First-principles data

formula & symmetry & functional & permittivity at 633 nm (ε1) & permittivity at 633 nm (ε2) \\
\hline
MgAg5 & Amm2 & r2SCAN & -21 & 5.1 \\
La4Sb2AsN2 & C2/m & r²SCAN+rVV10 & 7.5 & 4.1 \\
AgAuIn4 & P4/mmm & r2SCAN & -26 & 39 \\
C10H10AuN2O2S8 & P21/c & r²SCAN+rVV10 & 6.5 & 3.7 \\
SrAuIn6 & P4/mmm & r2SCAN & -7.2 & 24 \\
Ba3Pd9SbP2 & P-3m1 & r2SCAN & 3.8 & 8.7 \\
TiNb2Zn & P4/mmm & r2SCAN & -0.26 & 25 \\
Y2Mg3Ga2 & C2/m & r2SCAN & -4.5 & 18 \\
Y2AuAl2 & C2/m & r2SCAN & -2.3 & 13 \\
SrAg2 & P6/mmm & r2SCAN & -8.8 & 14 \\
Ca4AgGa & C2/c & r2SCAN & -9.9 & 9.8 \\
cubic strontium nickelate & - & r²SCAN+U & -2.6 & 4.9 \\
La6CoRh2Au & R3 & r2SCAN & -1.5 & 18 \\
CaTi2Al20 & Fd-3m & r2SCAN & -19 & 34 \\
Lu3Ru2Ge3 & Cmcm & r2SCAN & 3.3 & 16 \\
Ca3Zn2In3 & Cmcm & r2SCAN & -8.5 & 18 \\